We ran BEEF-vdW on BeCd5S4Te2 (space group P3m1) (remark: without LO-TO splitting) and found that its maximum zone-center phonon frequency (no LO-TO splitting) is 548 1/cm.
We ran r²SCAN on FeIr2Ge (space group Fm-3m) and found that its formation enthalpy is -0.06 eV per atom.
When Hg2STe (space group R3m) is calculated with rev-vdW-DF2, the softest optical mode frequency at q = 0 (negative if unstable) is 10.05 1/cm.
When Ca2SiS4 (space group P2_1/m) (on the lattice of Sr2SiS4) is calculated with HSE06, the me* is 0.86 mₑ.
We ran HSE06+D3(BJ) on TiMo2S8 (space group P-3m1) (at 2 GPa) and found that its calculated smallest direct gap is 0.397 eV.
We ran PBEsol+D3 on KAgZnO2 (space group C2/m) (remark: doubtful: it includes the strain energy of another functional's geometry) and found that its formation enthalpy is -1.11 eV per atom.
We ran r²SCAN on Rb2HgF6 (space group Fm-3m) (+0.8% uniaxial strain along [001]) and found that its atomic volume is 17.7 Å³/atom.
We ran r²SCAN on MnCu14Ge (space group P4/mmm) and found that its density ρ is 8.877 g/cm3, its mean nearest-neighbour distance is 2.538 Å, its lattice constant a is 5.144 Å, its unit-cell parameter c is 7.190 Å and its mean Ge-site bond distance (CN = 12) is 2.582 Å.
We ran PET-OMat-S (machine-learned potential) on Zr4RuPd (space group P4/mmm) and found that its stiffness matrix element C44 is 52.62 GPa, its ν_VRH is 0.329, its longitudinal wave speed cL in a polycrystal is 4.831 km s⁻¹, its polycrystalline transverse sound velocity is 2.437 km s⁻¹ and its elastic-constant Debye temperature TD is 301.4 K.
When CsLaSi2O6 (space group P4/mmm) is calculated with rSCAN (remark: doubtful: it includes the strain energy of another functional's geometry), the formation enthalpy is -2.57 eV per atom.
When Ni2FeTaO6 (space group R3) is calculated with DD-RSH-CAM, the calculated band gap is 4.93 eV.
When NaCu2LaP2 (space group P-3m1) is calculated with LDA (remark: doubtful: it includes the strain energy of another functional's geometry), the formation enthalpy is -0.72 eV per atom.
We ran PBEsol on BaIrPtO6 (space group P312) (+1% biaxial strain in the (0001) plane) (remark: doubtful) and found that its ΔE vs. the undeformed cell is 2.054 meV/atom and its average in-plane normal stress (+ tensile, − compressive) is 2.351 GPa.
When Ti2TaNb5 (space group P42/mmc) is calculated with r²SCAN, the atomic volume is 17.7 Å³/atom.
When Hg2Cd5S4Se3 (space group R3m) is calculated with PET-OMAD-S (machine-learned potential), the atomic volume is 26.3 Å³/atom.
When MgZn4O5 (space group Immm) (+2% biaxial strain in the (001) plane, other dimensions held) is calculated with PBEsol, the ΔE vs. the undeformed cell is 9.153 meV/atom and the average in-plane normal stress (+ tensile, − compressive) is 7.630 GPa.
When ZnInGeAs3 (space group Cm) (-3% biaxial strain in the (001) plane) is calculated with r²SCAN, the DOS within ~0.2 eV of EF is 0.011 states/eV per atom, the ΔE vs. the undeformed cell is 16.86 meV/atom and the average in-plane normal stress (+ tensile, − compressive) is -3.775 GPa.
When Y2FeC (space group Immm) (+1% biaxial strain in the (001) plane, other dimensions held) is calculated with PBEsol+DMFT, the largest screened d-shell local moment in the paramagnetic phase is 0.730 Bohr magnetons, the highest instantaneous on-site magnetic moment of the d electrons is 1.904 Bohr magnetons and the m*/m_band is 1.706.
We ran r²SCAN on TaPb2 (space group Fddd) and found that its atomic volume is 24.2 Å³/atom.
We ran HSE06 on ScPd2Ga4 (space group R-3m) and found that its calculated band gap is 0.00 eV.
When Pd2BiTe (space group P-6m2) (+2.4% uniaxial strain along [1-100], other dimensions held) is calculated with r²SCAN, the mean nearest-neighbour distance is 2.845 Å, the smallest first-neighbour distance of tellurium is 2.853 Å and the largest Te–ligand distance in the first coordination shell is 2.868 Å.
Experimentally, unstrained Ta2B (tetragonal, I4/mcm) has a = 5.778 Å and a density of 15.21 g/cm³ (theoretical density from lattice). When Ta2B (space group I4/mcm) (+1.5% biaxial strain in the (001) plane) is calculated with r²SCAN, the lattice constant a is 5.877 Å, the unit-cell parameter c is 4.822 Å, the density ρ is 14.86 g/cm3, the mean nearest-neighbour distance is 2.471 Å, the smallest first-neighbour distance of boron is 2.411 Å and the largest B–ligand distance in the first coordination shell is 2.500 Å.
When MAX-phase Zr2InN (-1.6% biaxial strain in the (0001) plane) is calculated with PBEsol, the atomic volume is 16.7 Å³/atom.
We ran r²SCAN0 on ordered GeSe0.5Te0.5 (space group Cm) (+3% biaxial strain in the (001) plane, other dimensions held) and found that its calculated smallest direct gap is 1.810 eV.
We ran r²SCAN on MnCu4ZnAlGa (space group P4/mmm) (on the lattice of MnCu4ZnInGa) and found that its calculated band gap is 0.00 eV.
When SrPbZn2O2S2 (space group P3m1) (+2.4% uniaxial strain along [11-20], other dimensions held) is calculated with DD-r²SCANH, the strong-absorption edge at α = 10 × 10⁴ cm⁻¹ is 4.405 eV, the reflectivity R(λ = 589 nm) is 15.84 %, the n at 589 nm is 2.322, the optical constant k at λ = 589 nm is 0.000, the n at 193 nm is 2.680 and the optical constant k at λ = 193 nm is 1.169.
Experiment gives CdSe (wurtzite, P63mc) a band gap of 1.73 eV (at Γ). When CdSe (space group I-43m) is calculated with evGW0@r²SCAN, the calculated band gap is 2.20 eV.
When SrAg3 (space group R-3m) is calculated with optB88-vdW, the DOS within ~0.2 eV of EF is 0.351 states/eV per atom and the average electron speed at the Fermi level is 8.352 10⁵ m/s.
We ran HSE06 on Sc6WO12 (space group R-3) (-2% uniaxial strain along [1-100]) and found that its calculated band gap is 4.73 eV.
We ran MS-B86bl on Pr2O2Se (space group P-3m1) (on the lattice of Pr2O2S) (remark: doubtful: the cell isn't fully relaxed) and found that its total magnetic moment per atom is 0.80 μ_B/atom.
We ran PBEsol+DMFT on CrTi2HfC2N2 (space group Cm) (Cm order with 42% unlike pairs) and found that its largest screened d-shell local moment in the paramagnetic phase is 2.377 Bohr magnetons and its highest instantaneous on-site magnetic moment of the d electrons is 2.765 Bohr magnetons.
We ran PBEsol on Al3Se2 (space group R-3m) and found that its atomic volume is 19.4 Å³/atom.